Computed values

formula  symmetry  case  method  remark  substitution energy E_sub [eV]
RhIrAl4 intermetallic  #123  Mn_Rh defect, 1 in 4  DFT (PBEsol)  -  1.38
roquesite (copper indium sulfide)  -  Hf_In defect, 1 in 8  PET-OMat-S (machine-learned potential)  -  -1.34
InGaSb2 (indium gallium antimonide)  #31  Al_In defect (site 2 of 2), 1 in 8  DFT (LDA)  doubtful: it includes the strain energy of another functional's geometry  -0.09
Heusler InAu2Zr  #225  Zn_Au defect, 1 in 16  r2SCAN+D3(BJ)-ATM  doubtful  0.98
LaFe5Al7 intermetallic  #5  Zn_Al defect (next to 7 Al, 6 Fe and 1 La), 1 in 14  SevenNet-0 (machine-learned potential)  -  0.50
Ba3NiO4 (barium nickel oxide)  #167  Lu_Ba defect, 1 in 12  hybrid DFT (HSE06)  -  -1.16
Fe4Pd5  I4/mmm  Mn substituting for Fe, 1 in 12  DFT (r2SCAN)  doubtful: the result may have an error that comes from the set-up or the analysis  -0.84
Sr2RuAlO6  Fm-3m  Na substituting for Sr, 1 in 8  DFT (PBEsol)  not the ground state; doubtful  3.63
YScHf2P4 (yttrium scandium hafnium phosphide)  #10  As_P defect (next to 3 Hf, 1 Sc and 2 Y), 1 in 16  hybrid DFT (HSE06)  -  0.43
Ti2FeRh5B2 (titanium iron rhodium boride)  #127  Pd_Rh defect (14-fold site), 1 in 20  DFT (PBEsol)  -  0.57
BiTeO4  #1  Sb_Bi defect (site 3 of 3), 1 in 8  DFT (PBEsol)  doubtful: the cell isn't fully relaxed  0.00
orthorhombic indium vanadate  -  Zn_V defect, 1 in 6  DFT (r2SCAN)  -  9.94
Al2GaPSb2  #8  Te_P defect, 1 in 6  DFT (PBEsol)  doubtful  0.99
Ti5Ge2Bi  #69  Zn_Ge defect, 1 in 8  DFT (LDA)  doubtful: it includes the strain energy of another functional's geometry  1.69
MgVO2 (magnesium vanadium oxide)  #12  Y_Mg defect, 1 in 8  MS-PBEl  doubtful: it includes the strain energy of another functional's geometry  1.38
Nb3Ni5Sb5 (niobium nickel antimonide)  #5  Mn_Nb defect (site 1 of 2), 1 in 6  DFT (r2SCAN)  -  1.29